r2SCAN predicts that an O atom (bonded to 2 In and 1 Zn; 2.85 Å from the defect) at interstitial H (charge +1; as a hydroxyl; nearest metals Zn at 2.6 Å, Zn at 2.6 Å, Zn at 2.7 Å, In at 2.9 Å and Ga at 3.1 Å) in melt-quenched amorphous InGaZnO₄ (quench rate 270 K/ps) (remark: not checked against measurements; a learned potential made the glass; without the cell's charged background, about 0.2 eV higher per unit of positive charge; with the core hole its sign may differ) has a ΔE_B(O 1s, initial state) with respect to the pristine-film O average of -0.38 eV and a defect-induced initial-state shift in the O 1s binding energy of the same atom of 0.11 eV.